DFT results

We ran PBEsol on a thin film exposing the (101) face of tantalum diarsenide (TaAs2) (thickness ≈ 10 Å, Si substituted for the outermost As) and found that its DOS near E_F (about ±0.2 eV) is 0.420 states/eV per atom.
We ran vdW-DF on platinum at the germanium position (PtGe) in L21 MnCo2Ge (1-in-8 replacement) (remark: doubtful: the result may owe much to the strain of another method's geometry) and found that its spin polarisation in the vicinity of the Fermi level is 28.58 % and its total magnetization of the cell is 40.33 μB.
When Ir substituting for Co (site 2 of 3) in LuCo3 (space group C2/m) (1 in 27) is calculated with PBEsol, the cell length a is 8.402 Å, the cell length b is 4.850 Å, the c-axis lattice parameter is 8.441 Å, the avg. dopant–NN distance (6 neighbors) is 2.471 Å and the ΔV_atom/V_atom is 1.027 %.
When a 2D sheet of Ge2ZrF8 (space group C2/m, #12) (2-layer-thick film) is calculated with r2SCAN+rVV10 (remark: doubtful), the harmonic mean of the directional hole effective masses is 1.610 m_0.
When the (001) surface of Ni2Cu (space group C2/c) (6.1 Å film) is calculated with HSE06 (remark: doubtful: the cells may be in different spin or electronic states, so their differences needn't come from the stated change), the electron work function is 4.3 eV.
When Fe3B4 (space group Immm) is calculated with GAM (remark: doubtful: it includes the strain energy of another functional's geometry), the formation enthalpy is -0.3 eV per atom.
When gallium at the iron position (GaFe) (next to 8 Fe) in D03 triiron aluminide (4.17% Ga-doped) is calculated with HSE12s, the DOS near E_F (about ±0.4 eV) is 0.305 states/eV per atom, the spin polarisation in the vicinity of the Fermi level is -32.95 %, the total magnetization of the cell is 64.9 μB and the maximum spin magnetic moment on a single atom is 3.281 μB.
We ran HSE06 on a neutral cadmium vacancy (VCd) (site 1 of 3) in PbCd3S4 (space group Pm, #6) (supercell size: 32 atoms) and found that its mean outward displacement of first-shell atoms from the defect site is -0.256 Å and its maximum displacement of a host atom from its unrelaxed position is 0.917 Å.
When the (111) surface plane of pyrite-type rhodium dioxide (8.3 Å slab) is calculated with r2SCAN, the DOS near E_F (about ±0.2 eV) is 0.766 states/eV per atom.
When Ca3Pd9B2Ge (space group P-3m1, #164) is calculated with LDA, the DOS near E_F (about ±0.4 eV) is 0.342 states/eV per atom.
When Ru4Rh5 (space group I4/mmm, #139) is calculated with HSE06, the DOS near E_F (about ±0.4 eV) is 0.742 states/eV per atom.
We ran r2SCAN on Si2CSn (space group Ama2) and found that its mean atomic volume is 17 A^3/atom.
We ran HSE06 on the (11-20) surface plane of BaGa (space group P63/mmc, #194) (11.2 Å slab) and found that its DOS near E_F (about ±0.2 eV) is 0.837 states/eV per atom.
We ran LAK on Li8O2BrCl3 (space group Amm2, #38) (remark: doubtful: it includes the strain energy of another functional's geometry) and found that its formation enthalpy is -2.0 eV per atom.
When Ba3Ta4O12 (space group Im-3m, #229) is calculated with r2SCAN, the cell length a is 8.090 Å.
We ran LDA on Fe2AlSi (space group Pm-3m, #221) and found that its DOS near E_F (about ±0.4 eV) is 0.845 states/eV per atom.
We ran PBEsol on Ti2CoNiSi2 (space group Pmc21, #26) and found that its lowest zone-center optical phonon frequency (negative if imaginary) is 145.4 cm-1.
We ran MS-PBEl on a neutral platinum vacancy (VPt) in SrPtAuIn (space group R3m, #160) (32 atoms per supercell, pure elements as reference) (remark: doubtful: it includes the strain energy of another functional's geometry) and found that its energy of formation is 0.8 eV.
We ran PBEsol on LaPbO2Cl (space group P21/m, #11) and found that its theoretical largest gap near E_F is 3.140 eV and its theoretical HOMO-LUMO energy gap ΔE_HL is 3.140 eV.
When Te substituting for S in Li2BaSiSSe3 (space group Cm) (1 in 8) is calculated with r2SCAN, the theoretical largest gap near E_F is 2.425 eV and the theoretical HOMO-LUMO energy gap ΔE_HL is 2.425 eV.
We ran SevenNet-l3i5 (machine-learned potential) on a neutral oxygen self-interstitial (O_i) in α-BaZrP2O8 (36 atoms per supercell, pure elements as reference) and found that its energy of formation is 1.7 eV.
We ran HSE06 on the (110) surface of Zr3Ti2Zn (space group P4/mmm) (6.4 Å film) (remark: doubtful) and found that its DOS near E_F (about ±0.2 eV) is 1.016 states/eV per atom.
We ran PBEsol on Rh substituting for Nb in NbTe4 (space group C2/c) (1 in 6) and found that its cell length a is 9.259 Å, its cell length b is 9.187 Å, its c-axis lattice parameter is 6.799 Å, its avg. dopant–NN distance (8 neighbors) is 2.796 Å and its ΔV_atom/V_atom is 0.692 %.
When Rh substituting for Ti in Ti3InN (space group Pm-3m) (1 in 24) is calculated with PBEsol, the energy of substitution is 1.1 eV.
When the (0001) surface plane of Sr3IrN3 (space group P63/m, #176) (7.9 Å slab) is calculated with PET-MAD-S 1.6 (machine-learned potential), the surface energy per unit area is 0.7 J m⁻².
When the (001) surface plane of CsInBr2 (space group C2/c, #15) (6.7 Å slab) is calculated with r2SCAN (remark: doubtful: it includes the strain energy of another functional's geometry), the surface energy per unit area is 0.1 J m⁻².
When SrNi2F6 (space group P-31m) is calculated with SevenNet-0 (machine-learned potential), the mean atomic volume is 14 A^3/atom.
When the (11-20) surface plane of HgSbP (space group P3m1, #156) (3.8 Å slab) is calculated with HSE06+BSE, the binding energy of the lowest Q = 0 exciton is 0.494 eV and the energy of the lowest optically active exciton is 0.712 eV.
When ordered Al2Se2.5S0.5 (space group Cm, #8) is calculated with LDA, the mean atomic volume is 22 A^3/atom.
We ran MS1 on Zr6MoAg (space group C2/m) and found that its DOS near E_F (about ±0.4 eV) is 1.049 states/eV per atom.
When a thin film exposing the (100) face of BaCoNiP2 (roughly 8 angstroms thick) is calculated with rev-vdW-DF2, the theoretical band gap E_g is 0.0 eV.
When germanium at the indium position (GeIn) in InGaAl2N4 (space group P-42c, #112) (1-in-4 replacement) is calculated with r2SCAN+rVV10, the energy of substitution is 1.4 eV.